Simulation summary

an N vacancy with added F near the interface of Si3N4 on the polar faces of GaN (depth 1.5 Å in a-Si3N4 from interface 1 with the Ga face (0001) of GaN) was studied in HISS (remark: one site in one model; the defect moves or rebonds away from this site; not checked against measurements), where its passivation reaction energy E_r (products minus reactants) using F2 molecules as the reference, with the Fermi level halfway between the GaN band edges equals -4.31 eV and its reaction energy for defect + HF → passivated defect + 1/2 H2 (negative if exothermic), Fermi level at midgap of GaN equals -1.27 eV. an arsenic dangling bond with two Ga neighbours and one Al neighbour plus an added F atom, near an Al2O3/GaAs(001) (As-terminated) interface (1.0 Å from interface 2 on the GaAs side, bottom As-terminated GaAs(001) surface in contact with Al2O3) was studied in HSE06 (remark: one site in one model; the site was built around H, so may be tight; a lower structure may be missing; the passivant doesn't stay bonded at the defect; includes a wider rearrangement of the stack; the defect moves or rebonds away from this site; not checked against measurements), where its passivation reaction energy E_r (products minus reactants) using F2 molecules as the reference, with the Fermi level halfway between the GaAs band edges equals -3.28 eV and its reaction energy for defect + HF → passivated defect + 1/2 H2 (negative if exothermic), Fermi level at midgap of GaAs equals -0.38 eV. Within r2SCAN+rVV10, an N vacancy with added F near the interface of h-BN on monolayer MoS2 (1.8 Å into the h-BN from interface 1) (remark: one site in one model; includes a wider rearrangement of the stack; not checked against measurements) is found to have a passivation reaction energy (exothermic negative), exchanging atoms with F2 gas molecules, Fermi level at mid-gap of monolayer MoS2 of -3.80 eV and a passivation reaction energy (negative if exothermic) from HF, releasing 1/2 H2 (Fermi level at mid-gap of monolayer MoS2) of -0.99 eV.